hybrid DFT (HSE06) run on ordered AgAlSe1.5S0.5 (C2) finished: theoretical density = 4.694 g/cm3, ⟨dNN⟩ = 2.391 Å, cell length a = 12.25 Å, lattice parameter b = 5.975 Å, cell length c = 5.902 Å, β (conventional cell) = 118.0 °
DFT-PBEsol run on La5CS4 (I4/m) finished: V/N = 23.8 Å³/atom
DFT (r2SCAN) run on Ga4YSr (I-4m2) finished: formation enthalpy = -0.63 eV per atom
PBEsol+DMFT run on Mn12La (I4/mmm), Mn-site Mo (14-fold site), 8.33% Mo doping finished: largest long-lived d-shell local moment in the paramagnetic state = 2.964 μ_B, largest unscreened (instantaneous) d-shell local moment = 3.304 μ_B
hybrid DFT (HSE06) run on SnAg3(100) (Imm2), film 6.3 angstroms in thickness (remark: doubtful: it includes the strain energy of another functional's geometry) finished: surface formation energy = 0.62 J m⁻²
DFT (LDA) run on H6AlO4I (C2/c), Al-site Hg, sublattice concentration 1/4 finished: cell spin magnetic moment = 1 μ_B, maximum local spin moment = 0.191 μ_B
DFT (r2SCAN) run on V2MoSi (Ama2), (110) surface, 7.7 Å film finished: N(E) within ~0.2 eV of EF = 0.858 states/eV per atom
DFT (r2SCAN) run on In3P2As (Pmm2), Sb substituting for As, 1 in 4 finished: cell length a = 4.249 Å, lattice parameter b = 12.75 Å, cell length c = 6.000 Å, average distance from the dopant site to its 4 nearest neighbors = 2.764 Å, relative change in volume per atom = 1.822 %
DFT (r2SCAN) run on Ta2Co3Sn (P63/mmc), (10-10) surface, 8.6 Å film finished: ⟨dNN⟩ = 2.409 Å, slab thickness between the outermost nuclei = 7.393 Å, separation of the closest pair of atoms = 2.104 Å
hybrid DFT (HSE06) run on SnVO2(11-20) (R-3m), film 9.1 angstroms in thickness finished: net spin moment = 0.43 μB/atom
SevenNet-l3i5 (machine-learned potential) run on ZnHf4N3 (P6_3/mmc), Zn-site Cd, sublattice concentration 1/6 finished: substitutional energy = 0.17 eV
PBEsol+DMFT run on RuIr5 (P4/mmm) finished: largest long-lived d-shell local moment in the paramagnetic state = 0.111 μ_B, largest unscreened (instantaneous) d-shell local moment = 1.586 μ_B, quasiparticle mass renormalization = 1.039
DFT (r2SCAN) run on Ir8Ru, slab cut parallel to the (110) plane, approx. thickness: 12 Å, orientation: {100} (parent cubic basis), substitution: Co for outermost Ir finished: N(E) within ~0.2 eV of EF = 0.903 states/eV per atom, near-EF spin polarization = -3.41 %, maximum local spin moment = 2.188 μ_B
DFT-PBEsol run on Al2SrAs2 (P6_3/mmc) finished: lowest zone-center optical phonon frequency (negative if imaginary) = 43.60 cm⁻¹
DFT (r2SCAN) run on ZnTiO3 (zinc metatitanate) (Cmc2_1) finished: directionally averaged hole effective mass (harmonic mean) = 1.828 m0
HSE12 run on Al2S3 (aluminum sulfide) (C2/m), (100) face, film 22.3 angstroms in thickness finished: computed smallest valence-to-conduction band gap at the same k-point = 3.034 eV; vs experiment: bulk Al2S3 (α, P61): band gap = 4.1 eV (300 K)
DFT (r2SCAN) run on Ga3ZnY3Ge2 (P31m), neutral missing Y atom, simulation box of 27 atoms finished: N(E) within ~0.4 eV of EF = 0.339 states/eV per atom
r2SCAN+SOC run on MoW5Ta (Fmm2) finished: computed band gap Eg = 0.00 eV
r2SCAN+D4 run on In2BaTe4(101) (P4/nbm), film 5.4 angstroms in thickness finished: VBM depth below vacuum = 5.33 eV
MACE-MPA-0 (machine-learned potential) run on TaScN2O (Ima2) (remark: doubtful) finished: V/N = 11.9 Å³/atom
r2SCAN-L run on LaSrTeSe (R3m), neutral missing Se atom, simulation box of 28 atoms finished: N(E) within ~0.4 eV of EF = 0.545 states/eV per atom
PBEsol+DMFT run on Ir4Fe3Cr (I4/mmm) finished: computed band gap Eg = 0.00 eV
DFT-PBEsol run on MgSrGe3(110) (Cmcm), film 8.5 angstroms in thickness finished: surface formation energy = 0.82 J m⁻²
DFT (r2SCAN) run on Nb7Ir6 (R-3m), (10-11) surface, 4.5 Å film finished: E_vac − EF = 4.16 eV